Li incorporated on the Ga sublattice (Li_Ga) in β-gallia in C2/m, monoclinic (charge -2, on the Ga site with 6 O at 1.94 to 2.07 Å, atom: Ga with 6 O at 1.87 to 2.16 Å, 3.0 Å from the defect) was studied in PBEsol ΔSCF on r2SCAN geometries (remark: such values missed their lab check, which had only other elements), where its core-level Ga 2p binding-energy shift (relative to the same site in the perfect crystal) equals -0.94 eV and its core-level Ga 2p binding-energy shift (relative to the mean over Ga's sites in the perfect crystal) equals -1.01 eV. A Ga atom (neighbours O at 1.91, 1.92, 2.01 and 2.03 Å; H at 1.61 Å; nearest metal Ga at 2.93 Å; 1.61 Å from the defect) at an O vacancy holding two H (charge +2; as one H on metal and a hydroxyl; the missing O was bonded to 3 Ga; nearest metals Ga at 1.6 Å, Ga at 2.1 Å, Ga at 2.7 Å, Ga at 2.9 Å and In at 3.4 Å) in amorphous InGaZnO4 generated with a cooling rate of 3 K/ps was studied in HSE06 ΔSCF on r2SCAN geometries (remark: not checked against measurements; a learned potential made the glass; includes a lasting rearrangement of the glass; without the cell's charged background, about 0.2 eV higher per unit of positive charge), where its core-level Ga 2p binding-energy shift (relative to its element's mean in the defect-free film) equals 0.11 eV. Within LAK ΔSCF on r2SCAN geometries, the metal atom (of those within 4 Å) whose 1s level changes most at interstitial H (charge +1) in amorphous In-Ga oxide (In:Ga = 1:5) (remark: not checked against measurements; a learned potential made the glass; without the cell's charged background, about 0.2 eV higher per unit of positive charge; some sites include a lasting rearrangement of the glass) is found to have a core-level Ga 2p binding-energy shift (relative to its element's mean in the defect-free film, mean over 7 sites where that is Ga) of 0.21 eV, a core-level Ga 2p binding-energy shift (relative to its element's mean in the defect-free film, lowest of 7 sites where that is Ga) of -0.13 eV, a core-level Ga 2p binding-energy shift (relative to its element's mean in the defect-free film, highest of 7 sites where that is Ga) of 0.73 eV, a core-level Ga 2p binding-energy shift (relative to its element's mean in the defect-free film, mean over the 4 sites where it's bonded to 4 O) of 0.17 eV and a core-level Ga 2p binding-energy shift (relative to its element's mean in the defect-free film, mean over the 3 sites where it's bonded to 5 O) of 0.26 eV. Within HSE06 ΔSCF on r2SCAN geometries, a Ga atom (neighbours O at 1.84, 1.88 and 1.89 Å; H at 1.59 Å; nearest metal Ga at 2.88 Å; 1.59 Å from the defect) at an O vacancy holding one H (charge -1; as H on metal; the missing O was bonded to 2 In and 1 Ga; nearest metals Ga at 1.9 Å, In at 2.2 Å, In at 2.5 Å, In at 3.5 Å and In at 3.7 Å) in amorphous In-Ga-Zn oxide (In:Ga:Zn = 3:1:1) (remark: not checked against measurements; a learned potential made the glass; it may ionize in a larger cell; metals trap two of the electrons, and in HSE06 such forms are almost never as stable as charge +1; without the cell's charged background, about 0.2 eV higher per unit of positive charge) is found to have a core-level Ga 2p binding-energy shift (relative to its element's mean in the defect-free film) of 0.08 eV.